According to PBE, Fe1 Hf9 Mo4 [P6₃/mmc] has a lattice parameter a of 8.671 angstrom and a unit-cell parameter c of 8.418 angstrom.